{"formula": "CaZrN2", "sg": "R-3m", "xc": "HISS", "calculated smallest valence-to-conduction band gap at the same k-point [eV]": 2.742}
{"formula": "In6GaP7", "sg": "R3", "xc": "DFT-HSE06", "calculated smallest valence-to-conduction band gap at the same k-point [eV]": 1.545}